{"formula": "Mg2Cu2BiSb", "sg": "P-4m2, no. 115", "xc": "HISS+SOC", "theoretical band gap [eV]": 0.0}
{"formula": "AgCu3In3", "sg": "I4mm", "xc": "MS-PBEl", "remark": "doubtful: it includes the strain energy of another functional's geometry", "energy of formation [eV per atom]": 0.1}